Computed values

ordered NbAs<sub>0.5</sub>P<sub>0.5</sub> (Imm2), (010) slab, slab thickness = 5.1 Å by PBEsol => surface formation energy 2.78 J/m^2